crystal	symmetry	case	functional	remark	result
monoclinic Au3CuO8Rb4	Cm	at 2 GPa	HSE06	-	a-axis length 8.838 angstrom; b-axis lattice constant 11.70 angstrom; unit cell dimension c 6.529 angstrom; mass per unit volume 5.878 g cm⁻³; mean NN distance 2.131 angstrom; shortest Rb–neighbor distance in the first coordination shell 2.747 angstrom
monoclinic Cd2SrTe4Y	P2/m	-	MACE-MPA-0 (machine-learned potential)	without LO-TO splitting	highest-frequency Γ mode without LO–TO splitting 139 1/cm
orthorhombic PtRu5W2	Amm2	-	PET-OMat-S (machine-learned potential)	-	formation enthalpy -0.16 eV/atom
cubic F6KRb2Y	-	-	B3LYP	-	computed direct band gap 8.348 eV; median photon energy hν for optical transitions 18.27 eV
Ba2HfSe4	I4/mmm	-	LDA	doubtful: it includes the strain energy of another functional's geometry	formation enthalpy -1.86 eV/atom
rhombohedral GeH6Mg	R-3	-	MN12-SX	-	computed direct band gap 1.617 eV
MoMnPt4Al2	P4mm	-	AM05	doubtful: it includes the strain energy of another functional's geometry	formation enthalpy -0.50 eV/atom
Hf2Fe2Ir2InGa	P-4m2	-	r2SCAN	-	reflectance at 589 nm 52.35 %; index of refraction n for 589 nm light 4.296; absorption index k at 589 nm 2.832; index of refraction n for 193 nm light 1.916; absorption index k at 193 nm 2.405
tetragonal Cu2GaMn	P4/mmm	-	MACE-MPA-0 (machine-learned potential)	not the ground state	modulus of rigidity (Hill average) 44.11 GPa; Young's modulus (Voigt–Reuss–Hill average) 117.3 GPa; energy relative to the Fm-3m phase -16.22 meV atom⁻¹; ν (Hill average) 0.330; longitudinal wave velocity of the polycrystalline aggregate 4.663 km/s; shear sound speed (polycrystalline) 2.350 km/s
TaRu8	I4/mmm	-0.5% uniaxial strain along [001]	r2SCAN	-	average transverse strain 0.168 %
tetragonal CoGa5Y	P4/mmm	-	PBEsol	-	electronic density of states near the Fermi level (within about 0.2 eV) 0.269 states/eV per atom
orthorhombic AlGa4InN6	Cmmm	-0.8% uniaxial strain along [001]	rev-vdW-DF2	-	strain energy 0.457 meV atom⁻¹; applied uniaxial stress (σ > 0 for tension) -1.793 GPa